{"formula": "Ca3 Sb3 Sc1", "sg": "R3c, #161", "xc": "r2SCAN+rVV10", "calculated smallest direct gap [eV]": 0.68}
{"formula": "Ba4 Mg2 O11 Ta2", "sg": "I4/mmm, #139", "case": "spin-paired calculation", "xc": "DFT-r2SCAN", "E_form [eV per atom]": -3.17}